At the GGA-PBEsol level, Hg₃SSe₂ [C2/c, monoclinic] shows an atomic volume of 25.3 A^3/atom. At the r²SCAN+SOC level, ReIr₅ [Cmmm, orthorhombic] shows an atomic volume of 14.3 A^3/atom. At the r²SCAN level, Sc₆Bi₄SeS [C2/m, monoclinic] shows an atomic volume of 24.4 A^3/atom. At the GGA-PBEsol level, ZrTi₂AgN [P4/mmm, tetragonal] shows an atomic volume of 15.0 A^3/atom. At the r²SCAN+D3(BJ) level, In₅As₄P [Imm2, orthorhombic] shows an atomic volume of 27.5 A^3/atom. According to r²SCAN, TiTaSi [P4/nmm, tetragonal] has an atomic volume of 16.5 A^3/atom. At the PET-OMat-S (machine-learned potential) level, Ru₃Al₅ [P-6m2, hexagonal] shows an atomic volume of 14.8 A^3/atom. According to r²SCAN, Ni2Ge2STe3 [R3m] has an atomic volume of 22.9 A^3/atom. According to r²SCAN+rVV10, MoTlOCl₄ [C2, monoclinic] (ε_biax = -0.75% in the (100) plane) has an atomic volume of 23.4 A^3/atom. According to LDA, Ne [Pm-3n, cubic] has an atomic volume of 15.0 A^3/atom. According to r²SCAN+D3(BJ)-ATM, InGaSSe [P6₃mc, hexagonal] has an atomic volume of 25.6 A^3/atom. According to r²SCAN, RhAsS [P213] has an atomic volume of 16.3 A^3/atom.